Computed values

Compound; Case; Functional; Remark; Thermodynamic threshold energy at 0 K [eV]
gas-phase dissociative ionization e⁻ + CoCp(NH3) → CoCp⁺ + NH3 + 2 e⁻; -; ωB97M-V//ωB97X-D3(BJ); not checked against measurements; 8.02
gas-phase dissociative ionization e⁻ + AsHPh → AsH⁺ + Ph + 2 e⁻; -; CCSD(T)//ωB97X-D3(BJ); not checked against measurements; 12.59
the gas-phase dissociative ionization e⁻ + ZnCl(OPh) → Zn(OPh) + Cl⁺ + 2 e⁻; -; ωB97M-V//ωB97X-D3(BJ); not checked against measurements; 17.45
gas-phase DI process e⁻ + SiH₃(NiPr₂) → 2e⁻ + SiH₃⁺ + NiPr₂; -; CCSD(T)//ωB97X-D3(BJ); not checked against measurements; 11.85
gas-phase dissociative ionization e⁻ + EtCOMe → CH3CH2CO⁺ + CH3 + 2 e⁻; parent molecule: 2-butanone; CCSD(T)//ωB97X-D3(BJ); -; 10.31
gas-phase ion-pair formation e⁻ + HNEt2 → NHEt⁺ (rearranged) + C2H5⁻ + e⁻; parent molecule: diethylamine; PBE0-D3(BJ)//ωB97X-D3(BJ); not checked against measurements; 9.09
H-atom loss on electron ionization of gaseous GaHI₂ (products: GaI₂⁺ + H + 2 e⁻); -; ωB97M-V//ωB97X-D3(BJ); not checked against measurements; 10.45
gas-phase dissociative electron attachment e⁻ + GeH3(NHtBu) → GeH3 + NHtBu⁻; -; PBE0-D3(BJ)//ωB97X-D3(BJ); not checked against measurements; 2.56
gas-phase dissociative electron attachment e⁻ + iPr → CMe2⁻ + H; parent molecule: isopropyl radical; CCSD(T)//ωB97X-D3(BJ); not checked against measurements; 4.07
CHClBr + I⁺ + 2e⁻ channel in the electron ionization of gas-phase CHClBrI; -; PBE0-D3(BJ)//ωB97X-D3(BJ); -; 12.19
the gas-phase dissociative ionization e⁻ + HfMeF → HfMe + F⁺ + 2 e⁻; -; ωB97M-V//ωB97X-D3(BJ); "not checked against measurements; the spin-orbit correction may lower a closed shell slightly too much"; 24.24
gas-phase ion-pair formation e⁻ + GaF3(SMe2) → GaF2(SMe2)⁺ + F⁻ + e⁻; -; ωB97M-V//ωB97X-D3(BJ); not checked against measurements; 9.01
gas-phase ion-pair formation e⁻ + SnMeBr3 → SnMeBr2⁺ + Br⁻ + e⁻; -; PBE0-D3(BJ)//ωB97X-D3(BJ); not checked against measurements; 7.47
the gas-phase dissociative ionization e⁻ + RuH2(CO)4 → RuH(CO)4⁺ + H + 2 e⁻; -; r2SCAN-D4//ωB97X-D3(BJ); not checked against measurements; 10.16
gas-phase dissociative ionization e⁻ + SiCl3(NEt2) → SiCl2(NEt2) + Cl⁺ + 2 e⁻; -; PBE0-D3(BJ)//ωB97X-D3(BJ); not checked against measurements; 17.60
gas-phase DEA reaction AuCl(PF₃) + e⁻ → Au(PF₃)⁻ + Cl; -; ωB97M-V//ωB97X-D3(BJ); not checked against measurements; 2.63
gas-phase DEA reaction TeBr₃ + e⁻ → TeBr₂⁻ + Br; -; r2SCAN-D4//ωB97X-D3(BJ); not checked against measurements; -1.39
GeFBr₂ + Br⁺ + 2e⁻ channel in the electron ionization of gas-phase GeFBr₃; -; CCSD(T)//ωB97X-D3(BJ); not checked against measurements; 14.88
gas-phase ion-pair formation e⁻ + c-Si6H12 → H11Si6⁺ (SMILES [SiH]1[SiH2][SiH2][SiH2][SiH2][SiH2]1) + H⁻ + e⁻; parent molecule: cyclohexasilane; r2SCAN-D4//ωB97X-D3(BJ); not checked against measurements; 9.35
gas-phase dissociative electron attachment e⁻ + SiH(NMe2)2 → SiH(NMe2) + NMe2⁻; -; r2SCAN-D4//ωB97X-D3(BJ); not checked against measurements; 1.84
OH⁻ formation from gaseous TaF₂(OH) by electron-induced ion-pair dissociation, leaving TaF₂⁺; -; PBE0-D3(BJ)//ωB97X-D3(BJ); not checked against measurements; 11.84
gas-phase dissociative ionization e⁻ + Mo(allyl)(CO) → Mo(CO) + allyl⁺ + 2 e⁻; -; CCSD(T)//ωB97X-D3(BJ); "not checked against measurements; some of this molecule's thresholds have a large triples correction; a ground state's spin is unsure"; 11.22
the gas-phase dissociative electron attachment e⁻ + ZrHCl → ZrH⁻ + Cl; -; B2GP-PLYP-D3(BJ)//ωB97X-D3(BJ); "not checked against measurements; spin-contaminated"; 4.62
TaCl₄⁻ formation through loss of neutral OH in DEA to gaseous TaCl₄(OH); -; PBE0-D3(BJ)//ωB97X-D3(BJ); "not checked against measurements; a ground state's spin is unsure"; 2.48